## Cs6MgGe8 (space group Pa-3)
HSE results
theoretical bandgap energy: 2.06 eV

## Al7As5S3 (space group Pmc21)
HSE results
theoretical bandgap energy: 2.86 eV

## W18MoS35 (space group P3m1)
r2SCAN+rVV10 results
theoretical bandgap energy: 0.52 eV

## Na5Au3Hf4O12 (space group C2/m)
an optimally tuned hybrid with spin-orbit coupling results
theoretical bandgap energy: 3.90 eV

## Cd3B2S6 (space group R-3)
r2SCAN+rVV10 results
theoretical bandgap energy: 2.01 eV

## NaMg2GaTe4 (space group I-42m)
HSE results
theoretical bandgap energy: 2.72 eV

## Sc3Ni (space group Pnma)
r²SCAN results
theoretical bandgap energy: 0.00 eV

## Mg3Al2As4 (space group P-42m)
HSE results
theoretical bandgap energy: 0.91 eV